Simulation summary

DFT-LDA predicts that ordered Ga0.6Al0.4As [Cm, monoclinic] has a formation energy from the elements of -0.37 eV per atom.

PBE+D3(BJ) gives a sheet of BiS3Sb [Cm, monoclinic] (2 layers) a theoretical band gap Eg of 0.80 eV.

PET-MAD-S 1.6 (machine-learned potential) predicts that NRuTa [P4/nmm, tetragonal] has a mean atomic volume of 11.9 Å³ per atom.

r2SCAN+rVV10 gives a neutral vacancy on the iron sublattice in FeKSe2 [C2/c, monoclinic] (32-atom cell, from the pure elements) (remark: doubtful: it includes the strain energy of another functional's geometry) a formation enthalpy of 3.19 eV.